[DFT (PBEsol)] TiSnS2Se2 [#44]: D(E) averaged from about 0.4 eV below to about 0.4 eV above EF = 0.293 states/eV per atom, Voigt–Reuss–Hill shear modulus = 19.63 GPa, Young's modulus (Voigt–Reuss–Hill average) = 49.90 GPa, VRH Poisson's ratio = 0.271, longitudinal wave speed cL in a polycrystal = 3.647 km s⁻¹, aggregate shear-wave velocity VS = 2.043 km s⁻¹
[DFT (PBEsol)] Bi4As2Se3S [Cm]: bulk elastic modulus = 39 GPa
[PET-OMAD-S (machine-learned potential)] Ti2VC2Si [#186]: bulk elastic modulus = 193 GPa
[PET-OMat-S (machine-learned potential)] Sc2AgGa3 [Pmm2], at 4 GPa (remark: without LO-TO splitting): highest-frequency Γ mode without LO–TO splitting = 256 1/cm
[DFT-LDA] CaCdSi [#129]: E_form = -0.4 eV/atom
[PBEsol+SOC] Cu6SnSb [#225], cell parameters taken from Rh6SnSb: D(E) averaged from about 0.2 eV below to about 0.2 eV above EF = 0.303 states/eV per atom
[PBEsol+DMFT] VS2 [R3m], -3.6% uniaxial strain along [1-100]: max. long-lived d moment (PM state) = 0.443 μ_B, largest unscreened (instantaneous) d-shell local moment = 1.800 μ_B, quasi-particle mass in units of the bare band mass = 1.452
[MS-PBEl] zinc-blende ZnS [F-43m], +2% biaxial strain in the (110) plane, other dimensions held: strain energy Es = 9.762 meV per atom, mean biaxial stress (tension positive) = 3.634 GPa
[DFT-LDA] BaPtZnIn [#160]: calculated band gap = 0.0 eV
[DFT (PBEsol)] yttria (Y2O3) [#60], at p = 10 GPa: calculated band gap = 4.4 eV [measured: Y2O3 (Ia-3) at ambient pressure: band gap 5.6 eV (approximate)]
[r2SCAN+D3(BJ)] Cu4Ag4Ge [#139]: D(E) averaged from about 0.4 eV below to about 0.4 eV above EF = 0.268 states/eV per atom, ΔH_mix relative to Cu8Ge (I4/mmm) and Ag8Ge (I4/mmm) = 124.0 meV per atom
[DFT (PBEsol)] NaAsH2 [#8] (remark: without LO-TO splitting): highest-frequency Γ mode without LO–TO splitting = 2032 1/cm
[DFT (PBEsol)] V4SnTe8 [F-43m]: bulk elastic modulus = 55 GPa
[MACE-MPA-0 (machine-learned potential)] Nb2Ni3 [Immm]: E_form = -0.2 eV/atom
[AK13] InGa3AlSb5 [#160]: reciprocal of the direction-averaged inverse hole effective mass = 0.114 m0
[r2SCAN meta-GGA] Pb4GeSn3 [Cmm2], +2.4% uniaxial strain along [001]: atomic volume = 37 Å³ per atom
[HSE06 hybrid DFT] CdHgS2 [#5]: calculated band gap = 1.6 eV
[PBEsol+DMFT] Nb2W2RuC5 [P3m1]: calculated band gap = 0.0 eV
[PBEsol+DMFT] PdAu4Sn [#12], under biaxial strain of +0.75% in the (010) plane: max. long-lived d moment (PM state) = 0.019 μ_B, largest unscreened (instantaneous) d-shell local moment = 0.628 μ_B, quasi-particle mass in units of the bare band mass = 1.007
[EAM (force field)] TaAu [#129], +2.4% strain applied along the [100] axis: atomic volume = 18 Å³ per atom
[TM] AgZnAlTe3 [#8] (remark: doubtful: it includes the strain energy of another functional's geometry): E_form = -0.2 eV/atom
[HSE06 hybrid DFT] MoSi2-type Au2Al [#139], +1.6% strain applied along the [110] axis: D(E) averaged from about 0.2 eV below to about 0.2 eV above EF = 0.210 states/eV per atom, average band velocity magnitude at EF = 13.04 10⁵ m/s, strain energy Es = 1.069 meV per atom, uniaxial tensile stress (negative in compression) = 1.230 GPa
[PBEsol+DMFT] Cs2MoOBr5 [#107], under biaxial strain of +3% in the (001) plane: max. long-lived d moment (PM state) = 0.943 μ_B, largest unscreened (instantaneous) d-shell local moment = 1.762 μ_B
[HSE06 hybrid DFT] SrHfIrAl [#216]: theoretical density = 10.60 g cm⁻³, mean nearest-neighbor separation = 2.912 Å, a-axis length = 6.725 Å, average nearest-neighbor distance at the 8-coordinate Sr site = 2.912 Å